| Compound | Case | Method | Remark | ε(+1/0) − E_VBM (monoclinic HfO₂) [eV] |
|---|---|---|---|---|
| oxygen vacancy with added NH near the interface of monoclinic HfO₂(001) on amorphous SiO₂ | distance to interface 1 = 0.2 Å, in m-HfO₂ | HISS | one site in one model; a metastable level in HSE06; the same calculation in HSE06 missed its lab check | 1.35 |